Computed values

Compound; Symmetry; measured; Method; Result
tetragonal TiSb2; No. 140; a = 6.65, c = 5.8 Å (CuAl2 type (C16)); DFT (PBEsol); "a-axis lattice constant 6.635 Å; unit cell dimension c 5.714 Å; density 7.694 g/cm³; nearest-neighbor distance averaged over all atoms 2.866 Å"
SiPt; Pmma; -; DFT-LDA; D(E) averaged from about 0.2 eV below to about 0.2 eV above EF 0.344 states/eV per atom